Computed values

With HSE06@PBE, we obtain for Mg2SnS3 (P-3m1) a calculated bandgap energy of 1.58 eV.

Calculations on the orthorhombic Ge$_2$SiC(100) surface (Pmn2$_1$) (film thickness 4.6 Å) with LDA yield a calculated bandgap energy of 0.00 eV.

Calculations on a 2D slab of ordered GeTe$_{0.5}$Se$_{0.5}$ with HSE06 yield a calculated bandgap energy of 1.39 eV.

Calculations on rhombohedral TiRuO$_3$ (R3c) with optB88-vdW yield a calculated bandgap energy of 0.41 eV.

With HSE06, we obtain for rhombohedral ordered KCl$_{0.5}$Br$_{0.5}$ (R-3m) a calculated bandgap energy of 5.69 eV.

Calculations on a sheet of Sn2S3Se (Cm) (2 layers) with HSE06@PBE yield a calculated bandgap energy of 1.69 eV.

Calculations on orthorhombic CuIn$_4$ (Ccce) with LDA yield a calculated bandgap energy of 0.00 eV.

Calculations on the (11-20) surface of Ga2AlP3 (P3m1) (7.8 Å film) with PBE yield a calculated bandgap energy of 1.34 eV.